First-principles data

1. PtTlPb (F-43m): r2SCAN rigidity modulus 22 GPa, Young's modulus E 60 GPa